First-principles data

Within MS2, Mg$_6$ZnIn$_2$ (P$\bar{6}$2m) is found to have an electronic DOS in a window of about ±0.4 eV centered on the Fermi energy of 0.392 states/eV per atom.
Within PBEsol, an Y atom occupying a Ta lattice site (Y$_{Ta}$) in Ta$_4$N$_5$ (I4/m) (sublattice concentration 1/16) is found to have an energy of substitution of -0.11 eV.
Te substituting for As (next to 2 Ga and 2 In) in In2GaAlAs4 (P-4m2) (1 in 16) was studied in r²SCAN, where its calculated max. energy gap near E$_F$ equals 0.620 eV and its calculated E$_{gap}$ (HOMO-LUMO) equals 0.000 eV.
A Se atom occupying a Te lattice site (Se$_{Te}$) (next to 3 Ag and 3 Sb) in Ag$_4$GeSb$_3$Te$_8$ (R$\bar{3}$m) (12.5% Se-doped) was studied in r2SCAN+SOC, where its electronic DOS in a window of about ±0.4 eV centered on the Fermi energy equals 0.272 states/eV per atom.